DFT results

Formula; Symmetry; Functional; High-frequency dielectric constant; Minimum optical phonon frequency at q = 0 [cm^-1]; Maximum phonon frequency ω_max [cm^-1]
cubic ZrAuIn intermetallic; F-43m; r2SCAN meta-GGA; 20.73; 154; 185